- Rh(100) surface at 490 K under an incident Rh flux of 0.003 ML/s: GGA-PBE terrace barrier 0.912 eV, descent barrier 1.21 eV